Calculated properties

Compound  Symmetry  Theory  Result
Cd2(HF2)(PF6)F2  P-1  DFT-r2SCAN  nearest-neighbour bond length d(H–F) 1.13 Å; nearest-neighbour bond length d(P–F) 1.60 Å; nearest-neighbour bond length d(Cd–F) 2.25 Å
CeOs4As12  Im-3  DFT-r2SCAN  nearest-neighbour bond length d(Os–As) 2.45 Å; nearest-neighbour bond length d(Ce–As) 3.24 Å
Tl2HgSnS4  I-42m  r2SCAN+rVV10  nearest-neighbour bond length d(Sn–S) 2.42 Å; nearest-neighbour bond length d(Hg–S) 2.61 Å; nearest-neighbour bond length d(Tl–S) 3.27 Å
AgCu2PdF8  C2/m  DFT-r2SCAN  nearest-neighbour bond length d(Cu–F) 1.89 Å; nearest-neighbour bond length d(Pd–F) 2.10 Å; nearest-neighbour bond length d(Ag–F) 2.15 Å
Ti4AgIn  Cmmm  DFT-r2SCAN  NN Ti–Ti separation 2.81 Å; nearest-neighbour bond length d(Ag–In) 2.83 Å
Ni2Al5  C2/c  DFT-r2SCAN  nearest-neighbour bond length d(Ni–Al) 2.35 Å
PbPuF6  R-3m  r2SCAN+U  nearest-neighbour bond length d(Pu–F) 2.17 Å; nearest-neighbour bond length d(Pb–F) 2.45 Å
Li2NpN2  P-3m1  DFT-r2SCAN  nearest-neighbour bond length d(Li–N) 2.08 Å; nearest-neighbour bond length d(Np–N) 2.38 Å
Na2Ga2GeO6  C2/m  DFT-r2SCAN  nearest-neighbour bond length d(Ge–O) 1.90 Å; nearest-neighbour bond length d(Ga–O) 1.99 Å; nearest-neighbour bond length d(Na–O) 2.38 Å
Na2AuGa3  Cm  DFT-r2SCAN  NN Ga–Ga separation 2.58 Å; nearest-neighbour bond length d(Au–Ga) 2.60 Å; nearest-neighbour bond length d(Na–Au) 3.05 Å; nearest-neighbour bond length d(Na–Ga) 3.07 Å
Ba4NbAs4  P42/nmc  r2SCAN+rVV10  nearest-neighbour bond length d(Nb–As) 2.50 Å; nearest-neighbour bond length d(Ba–As) 3.36 Å
La3Ir7Pd2  R-3m  DFT-r2SCAN  NN Ir–Ir separation 2.67 Å; nearest-neighbour bond length d(Ir–Pd) 2.69 Å; nearest-neighbour bond length d(La–Ir) 3.08 Å; nearest-neighbour bond length d(La–Pd) 3.10 Å